First-principles data

compound; symmetry; method; result
Co4B6O13; I-43m; r²SCAN+U and HSE06; "maximum thickness-shear electromechanical coupling coefficient k² 0.2 %; largest effective transverse piezoelectric coefficient of a clamped film 0.13 C/m²; maximum energy harvesting figure of merit 0.3 GPa"
Fe3SnGe; R-3m; r2SCAN; "average phonon frequency of the Fe atoms 192 cm-1; average phonon frequency of the Sn atoms 133 cm-1; average phonon frequency of the Ge atoms 164 cm-1"